DFT results

With GGA-PBEsol, we obtain for a sheet of InGaSe2 a calculated band gap of 1.7 eV.

Calculations on CdZnTe₂ (space group P3m1) with r²SCAN yield a lattice constant a of 4.460 Å and a lattice constant c of 7.394 Å.

Calculations on Al2CS (space group P3m1) with GGA-PBEsol yield a volume of 15 Å³/atom.

Calculations on a (110) slab of RuCoNiAl (space group F4̄3m) (6.1 Å thick layer) with GGA-PBEsol yield a work function of 4.9 eV.

With PET-OMat-S (machine-learned potential), we obtain for a (100) slab of titanium orthosilicate (space group Cmmm) (9.4 Å thick layer) a surface energy of 0.7 J/m2.

Calculations on neutral Cs on the Rb site in Cs₂RbI₃ (space group I4/mmm) (pure-element reservoirs, 30-atom supercell) with MACE-MPA-0 (machine-learned potential) yield a defect formation energy of -0.1 eV.

With r²SCAN, we obtain for Si₈Ge₇S (space group Cm) (middle dopant–dopant configuration) (remark: doubtful: it includes the strain energy of another functional's geometry) an interaction energy of the pair (negative for attraction) of 0.204 eV.

Calculations on In₂AlGaO₆ (space group Pm) with MACE-MPA-0 (machine-learned potential) yield a bulk modulus of 167 GPa.

With GGA-PBE, we obtain for Ga₂SbBi (space group R3m) a lattice constant a of 4.469 Å, a lattice constant c of 21.93 Å, a density of 6.175 g/cm³, a mean distance to the nearest neighbour of 2.716 Å and a shortest distance between two atoms of 2.694 Å.

Calculations on RuCuAl12 (space group Amm2) with GGA-PBEsol yield a density of states within about 0.4 eV of the Fermi level of 0.413 states/eV per atom.

With r²SCAN, we obtain for an As-for-S substitution (site 1 of 2) in Mg₂SSe (space group P3m1) (1-in-8 replacement) a lattice constant a of 4.144 Å, a lattice constant c of 13.28 Å, a mean distance from the doped site to its 4 nearest neighbours of 2.600 Å and a change in volume per atom of 1.419 %.

With GGA-PBEsol, we obtain for the neutral S vacancy (site 4 of 6) in Mg₃CdHg₅Zn₃S₁₂ (space group P31m) (pure-element reservoirs, 24-atom supercell) a defect formation energy of 1.7 eV.

Calculations on a Bi-for-Te substitution in Mg₂Hg₂Se₃Te (space group P3m1) (1-in-4 replacement) with LDA (remark: doubtful: the moment doesn't fit the electron count, so bands are partly filled on this k-mesh) yield a net spin moment of the cell of 0.660 μB and a largest spin moment on one atom of 0.337 μB.

Calculations on a (110) film of YSc2N3 (about 9 Å thick ({100} on the underlying cubic axes), with Ga for the outermost Y) with GGA-PBEsol yield a calculated smallest direct gap of 0.318 eV.

Calculations on CdF2 (space group I4/mmm) (under -1.2% of biaxial strain in the (001) plane) with GGA-PBEsol (remark: doubtful) yield a lattice constant c of 5.436 Å.

Calculations on a sheet of VSnSeS3 with GGA-PBEsol yield a net moment of 0.1 μB/atom.

With LDA, we obtain for a (112̄0) slab of MgZnO₂ (space group P3m1) (9.9 Å thick layer) (remark: doubtful: it includes the strain energy of another functional's geometry) a surface energy of 1.5 J/m2.

With rev-vdW-DF2, we obtain for the neutral Te vacancy (site 7 of 7) in ScGeBi₃Te₇ (space group P3m1) (supercell size: 36 atoms) (remark: doubtful) a net spin moment of the cell of 0.449 μB and a largest spin moment on one atom of 0.067 μB.

With GGA-PBEsol, we obtain for the neutral N vacancy (site 3 of 3) in Sc₄InN₅ (space group R3̄m) (pure-element reservoirs, 30-atom supercell) a defect formation energy of 3.7 eV.

Calculations on a (001) slab of GaAl₂As₃ (space group Immm) (5.6 Å thick layer) with LDA yield a density of states within about 0.2 eV of the Fermi level of 0.629 states/eV per atom.

With r²SCAN, we obtain for the neutral C self-interstitial in Zr₂W₂C₃ (space group R3m) (supercell size: 28 atoms) a density of states within about 0.4 eV of the Fermi level of 0.326 states/eV per atom.

Calculations on a (101̄0) slab of hcp hafnium (space group P6₃/mmc) (11.0 Å thick layer) with GGA-PBEsol yield a surface energy of 2.1 J/m2.

Calculations on a neutral interstitial C atom in hcp ruthenium (space group P6₃/mmc) (pure-element reservoirs, 36-atom supercell) with GGA-PBEsol yield a defect formation energy of 1.7 eV.

With PET-OMAD-S (machine-learned potential), we obtain for K₃NaCu₄Mo₄N₈ (space group I4̄m2) a volume of 16 Å³/atom.